Simulation summary

| Crystal | Space group | Case | Theory | Remark | Result |
|---|---|---|---|---|---|
| CdSn$_4$S$_2$Te$_3$ | I4/mmm | cell parameters taken from PbSn$_4$S$_2$Te$_3$ | DFT (r2SCAN) | - | mean nearest-neighbour distance 2.946 Å; average of the 6 shortest interatomic distances from the Cd site 3.121 Å |
| La$_4$AsS$_7$ | P$\bar{4}$m2 | - | DFT-PBEsol | - | density 5.382 g cm⁻³; mean nearest-neighbour distance 2.870 Å; unit cell dimension a 3.974 Å; cell parameter along the c axis 16.70 Å; d$_{avg}$ (S site to first-shell neighbours) 2.921 Å |
| FeCo$_2$Ni$_2$Pt | Amm2 | Amm2 site ordering, fraction of unlike pairs = 50% | EAM (force field) | - | mean atomic volume 11 Å3/atom |
| ordered In$_{0.25}$Ga$_{0.75}$N | R3m | - | DFT (r2SCAN) | - | density 6.336 g cm⁻³; mean nearest-neighbour distance 1.963 Å; unit cell dimension a 3.269 Å; cell parameter along the c axis 32.28 Å; average of the 4 shortest interatomic distances from the Ga site 1.976 Å |
| Ta$_2$WCo$_5$ | Pmmm | under 4 GPa pressure | DFT-PBEsol | - | computed E$_{gap}$ 0.0 eV |
| monoclinic Ba$_2$BiTaO$_6$ | - | -4.5% [010] uniaxial strain, lateral dimensions fixed | DFT-PBEsol | doubtful: two programs disagree under PBEsol | elastic strain energy 23.23 meV/atom |
| Pb$_4$MgSe$_2$Te$_3$ | I4mm | - | PET-OMat-S (machine-learned potential) | - | mean atomic volume 32 Å3/atom |
| Ni$_3$Co$_3$Ga$_2$ | Pmmm | (001) in-plane biaxial strain of +2.4% | hybrid DFT (HSE06) | doubtful: the cell isn't fully relaxed | net magnetic moment μ 0.9 Bohr magnetons per atom |
| Ta$_2$CrRu | P4/mmm | - | PBEsol+DMFT | - | long-time d-shell moment in the paramagnet (maximum over sites) 0.104 μ_B; maximum instantaneous local moment of a d shell 1.778 μ_B; ratio of the quasiparticle effective mass to the band mass 1.113 |
| NiMoF$_6$ | R$\bar{3}$ | - | DFT-PBEsol | - | computed E$_{gap}$ 0.0 eV |
| ZrCuSi | P63/mmc | - | hybrid DFT (HSE06) | - | mean atomic volume 16 Å3/atom |
| Nb$_2$Ru$_3$ | I4/mmm | - | rMS-RPBEl | - | density of states N(E) averaged over approximately E$_F$ ± 0.2 eV 0.658 states/eV per atom |
| BaMgNH | P6$_3$mc | - | hybrid DFT (HSE06) | - | computed minimum direct energy gap 3.040 eV; optical transition energy (median) 5.996 eV |
| Sc$_3$Ni | Cmcm | (001) in-plane biaxial strain of -1.5% | DFT-PBEsol | - | mean atomic volume 20 Å3/atom |
| CaSnI$_4$ | C2/m | - | vdW-DF-cx | - | G$_H$ 8.43 GPa; polycrystalline Young's modulus (Hill) 21.28 GPa; Poisson's ratio from the Hill-averaged bulk and shear moduli 0.262 |
| CdH12TeO9 | R3 | - | DD-RSH-CAM | - | computed E$_{gap}$ 7.6 eV |
| Ti$_2$Ag | I4/mmm | uniaxial strain ε = -0.75% along [100] | DFT (r2SCAN) | - | computed E$_{gap}$ 0.0 eV |
| Cr$_2$GaC MAX phase | - | (0001) in-plane biaxial strain of -2% | PET-MAD-S 1.6 (machine-learned potential) | - | elastic strain energy 10.75 meV/atom; average of the two in-plane principal stresses (tension taken as positive) -7.889 GPa |
| Co$_3$CuAl$_4$ | P2/m | +3.6% [001] uniaxial strain, lateral dimensions fixed | DFT-PBEsol | - | density of states N(E) averaged over approximately E$_F$ ± 0.2 eV 0.559 states/eV per atom; elastic strain energy 13.31 meV/atom; stress along the uniaxial loading direction (positive for tension) 9.877 GPa |
| PtAu$_2$AgIn$_2$ | R3m | under 6 GPa pressure | r2SCAN+SOC | - | density of states N(E) averaged over approximately E$_F$ ± 0.2 eV 0.360 states/eV per atom |
| RbAgBr3 | I4/m | +3% uniaxial strain along [100] | hybrid DFT (HSE06) | - | computed E$_{gap}$ 0.0 eV |
| Ga2Al3P5 | R3m | +1.2% uniaxial strain along [11-20] | DFT (r2SCAN) | - | mean transverse normal strain -0.279 % |
| LaNbP$_2$ | R$\bar{3}$m | - | DFT-PBEsol | without LO-TO splitting | ω$_{max}$(Γ) 345 cm-1 |
| KNi2S2 | I4/mmm | - | WC | doubtful: it includes the strain energy of another functional's geometry | ΔH$_f$ -0.6 eV atom⁻¹ |